Calculated properties

## Cu<sub>2</sub>Pt<sub>2</sub>Zr (C2/m, No. 12)
DFT-r2SCAN results
remark: metallic, and in good metals electrons carry most of the heat
Pugh's ratio B/G: 3.97
P-wave velocity V<sub>P</sub>: 4.33 km/s
transverse sound velocity: 1.88 km/s
mean sound speed: 2.13 km/s
Debye temperature: 257 K
amorphous limit of the lattice thermal conductivity: 0.74 W m-1 K-1

## K<sub>4</sub>Ge<sub>9</sub>O<sub>20</sub> (I4<sub>1</sub>/a, No. 88)
DFT-r2SCAN results
K 3p electron count per atom (filled states): 6.0
band center ε_3p − E<sub>VBM</sub> of occupied K states: -10.65 eV
Ge 4s electron count per atom (filled states): 0.6
band center ε_4s − E<sub>VBM</sub> of occupied Ge states: -7.13 eV
Ge 4p electron count per atom (filled states): 1.0
band center ε_4p − E<sub>VBM</sub> of occupied Ge states: -3.90 eV

## LaEu3V4O16 (C222)
DFT-r2SCAN results
avg. Bader vol. (La): 17.4 Å3
avg. Bader vol. (Eu): 14.6 Å3
avg. Bader vol. (V): 7.5 Å3
avg. Bader vol. (O): 15.7 Å3

## ZnSr<sub>2</sub>Na<sub>2</sub> (I4/mmm, No. 139)
DFT-r2SCAN results
plasma energy: 3.24 eV
RMS Fermi velocity: 5.87 ×10⁵ m/s
ρλ: 29.6 ×10⁻¹⁶ Ω m²
minimum plasma frequency: 3.00 eV
ħω_p (max): 3.69 eV
electrical resistivity times electron mean free path (ρ·λ) for transport along the best axis: 23.8 ×10⁻¹⁶ Ω m²

## UPa<sub>2</sub>Li<sub>3</sub>S<sub>6</sub> (C2/m, No. 12)
DFT-r2SCAN results
magnetic moment per atom: 0.00 μB per atom

## CrAgGeSe<sub>3</sub> (Cmcm, No. 63)
DFT-r2SCAN results
average volume per atom: 22.0 Å³ per atom

## NbRbTeO<sub>6</sub> (Imma, No. 74)
r²SCAN + spin-orbit coupling results
valence-band spin splitting: 0.00 meV
k-linear spin-splitting coefficient of the valence band: 0.00 eV Å
spin-orbit-induced spin splitting in the conduction band: 0.00 meV
k-linear conduction-band spin-splitting coefficient: 0.00 eV Å

## C<sub>11</sub>H<sub>10</sub>BrN<sub>3</sub>O (P-1, No. 2)
r²SCAN+rVV10 results
electric field gradient (EFG) V<sub>zz</sub> at oxygen nuclei: -18.2 ×10²¹ V/m²
asymmetry parameter of the electric field gradient at O: 0.23
modulus of the oxygen nuclear quadrupole coupling e²Qq/h: 11.3 MHz
highest O NQR frequency: 3.34 MHz
electric field gradient (EFG) V<sub>zz</sub> at bromine nuclei: 74.3 ×10²¹ V/m²
asymmetry parameter of the electric field gradient at Br: 0.08

## Ni<sub>4</sub>NbZr<sub>4</sub>P<sub>4</sub> (I4/m, No. 87)
DFT-r2SCAN results
absorption cross section per unit volume of a small sphere in water from 400 to 700 nm: 13 μm²/μm³
absorption cross section per unit volume of a small sphere in water from 700 to 1350 nm: 5.3 μm²/μm³

## GaIrMg (I2<sub>1</sub>2<sub>1</sub>2<sub>1</sub>, No. 24)
DFT-r2SCAN results
total DOS at the Fermi energy calculated with SOC: 0.24 per eV per atom

## Ga<sub>5</sub>RhZr (P4/mmm, No. 123)
DFT-r2SCAN results
L* (CIELAB colour): 77
CIE a*: 0.00
yellowness (b*): 0.00
metric chroma C*<sub>ab</sub>: 1

## Sn<sub>4</sub>SBr<sub>6</sub> (C2/m, No. 12)
r²SCAN+rVV10 results
Sn 5s electron count per atom (filled states): 1.9
band center ε_5s − E<sub>VBM</sub> of occupied Sn states: -5.26 eV
Sn 5p electron count per atom (filled states): 1.5
S 3p electron count per atom (filled states): 4.6
band center ε_3p − E<sub>VBM</sub> of occupied S states: -3.03 eV
Br 4p electron count per atom (filled states): 5.4

## AlSbSe4 (C2/m)
r²SCAN+rVV10 results
interband ε<sub>2</sub> averaged over 800–2500 nm: 3.1

## Rh<sub>5</sub>Sb (Cmmm, No. 65)
DFT-r2SCAN results
imaginary dielectric function ε<sub>2</sub> (interband only) at 3 eV: 19
imaginary dielectric function ε<sub>2</sub> (interband only) at 5 eV: 6.4

## La5Ru2Bi (I4/mcm)
DFT-r2SCAN results
partial DOS of La 5d states at E<sub>F</sub> per eV and La atom: 0.82
partial DOS of La 4f states at E<sub>F</sub> per eV and La atom: 0.080
partial DOS of Ru 4d states at E<sub>F</sub> per eV and Ru atom: 0.31
partial DOS of Bi 6s states at E<sub>F</sub> per eV and Bi atom: 0.017
partial DOS of Bi 6p states at E<sub>F</sub> per eV and Bi atom: 0.16

## Sn<sub>2</sub>InScCl<sub>8</sub> (P-1, No. 2)
r²SCAN+rVV10 results
avg. Bader vol. (Sc): 9.6 Å3
avg. Bader vol. (In): 29.8 Å3
avg. Bader vol. (Sn): 23.8 Å3
avg. Bader vol. (Cl): 29.5 Å3

## RhNb3Se6 (P6322)
DFT-r2SCAN results
reflectivity (450 nm): 39 %
reflectivity (550 nm): 39 %
reflectivity (633 nm): 38 %
reflectivity (650 nm): 37 %

## PtPd<sub>6</sub>Ba<sub>2</sub>Si (C2/m, No. 12)
DFT-HSE06 results
calculated band gap: 0.00 eV

## TiLaTlS<sub>4</sub> (P2<sub>1</sub>/m, No. 11)
r²SCAN+rVV10 results
E<sub>hull</sub>: 41 meV per atom
energy of cohesion: 5.02 eV atom⁻¹
crystal density: 4.64 g/cm^3
heat of formation with spin-orbit effects included: -1.595 eV atom⁻¹

## Nb<sub>2</sub>Na<sub>5</sub>F<sub>13</sub> (C2/m, No. 12)
DFT-HSE06 results
calculated minimum direct band gap: 2.19 eV

## AlMnGeO<sub>5</sub> (Pnnm, No. 58)
DFT-r2SCAN results
average manganese spin moment with its induced spin polarisation included: 3.95 μB

## diamond cubic Si (Fd-3m, No. 227)
r²SCAN + spin-orbit coupling results
spin-orbit split-off energy: 0.046 eV
valence-band spin splitting: 0.00 meV
k-linear spin-splitting coefficient of the valence band: 0.00 eV Å
spin-orbit-induced spin splitting in the conduction band: 0.00 meV
k-linear conduction-band spin-splitting coefficient: 0.00 eV Å

## AuPtMg (Cm, No. 8)
DFT-r2SCAN results
imaginary dielectric function ε<sub>2</sub> (interband only) at 0.5 eV: 22
imaginary dielectric function ε<sub>2</sub> (interband only) at 0.75 eV: 21
imaginary dielectric function ε<sub>2</sub> (interband only) at 1 eV: 26
imaginary dielectric function ε<sub>2</sub> (interband only) at 1.25 eV: 26
imaginary dielectric function ε<sub>2</sub> (interband only) at 1.5 eV: 23
imaginary dielectric function ε<sub>2</sub> (interband only) at 2 eV: 16

## Ga<sub>2</sub>Au<sub>6</sub>Mn (C2/c, No. 15)
DFT-r2SCAN results
Au–Ga nearest-neighbor distance: 2.58 angstrom
Mn–Au nearest-neighbor distance: 2.73 angstrom

## Sc2ZrZn2 (P4/mbm)
DFT-r2SCAN results
worst-axis ρ<sub>0λ</sub>: 30.0 ×10⁻¹⁶ Ω m²
degree of transport spin polarisation: 17 %

## Sn<sub>2</sub>Ga<sub>6</sub>Zn (C2/m, No. 12)
DFT-r2SCAN results
crystal density: 6.14 g/cm^3

## AuLa<sub>5</sub>S<sub>4</sub> (C2/m, No. 12)
r²SCAN+rVV10 results
C11: 115 GPa
C12: 70.8 GPa
C13: 53.3 GPa
C22: 120 GPa
C23: 46.8 GPa
C33: 133 GPa

## La<sub>4</sub>GeSbS<sub>2</sub> (P2/m, No. 10)
r²SCAN+rVV10 results
occupied S 3p band center relative to the Fermi level: -4.22 eV

## SnCu<sub>4</sub>Pd<sub>7</sub> (P-3m1, No. 164)
DFT-r2SCAN results
Pd 4d electron count per atom (filled states): 9.4
occupied Pd 4d band center relative to the Fermi level: -2.73 eV
Cu 3d electron count per atom (filled states): 9.8
occupied Cu 3d band center relative to the Fermi level: -2.24 eV
Sn 5s electron count per atom (filled states): 1.3
occupied Sn 5s band center relative to the Fermi level: -8.48 eV

## Mn<sub>2</sub>CoS<sub>4</sub> (Fd-3m, No. 227)
DFT-r2SCAN results
logarithmic volume derivative of the magnetic moment: 0.72
inverse volume compressibility: 75.3 GPa

## luzonite-type In3GaAs4 (P-43m)
r²SCAN+rVV10 results
As 4s electron count per atom (filled states): 1.5
band center ε_4s − E<sub>VBM</sub> of occupied As states: -10.71 eV
As 4p electron count per atom (filled states): 3.7
band center ε_4p − E<sub>VBM</sub> of occupied As states: -2.67 eV

## TiPu<sub>2</sub>Rb<sub>2</sub>Se<sub>6</sub> (C2/m, No. 12)
r²SCAN+rVV10 results
electric field gradient (EFG) V<sub>zz</sub> at rubidium nuclei: -4.88 ×10²¹ V/m²
asymmetry parameter of the electric field gradient at Rb: 0.27
modulus of the rubidium nuclear quadrupole coupling e²Qq/h: 15.7 MHz
highest Rb NQR frequency: 7.97 MHz
electric field gradient (EFG) V<sub>zz</sub> at titanium nuclei: 0.97 ×10²¹ V/m²
asymmetry parameter of the electric field gradient at Ti: 0.92